With PBEsol, we obtain for the (101) face of Zr3RuFe2 (P4/mmm) (film thickness 6.0 Å) a near-Fermi-level density of states (DOS, window half-width ≈ 0.2 eV) of 1.137 states/eV per atom, a spin polarisation in the vicinity of the Fermi level of -19.06 % and a maximum local spin moment of 1.659 Bohr magnetons.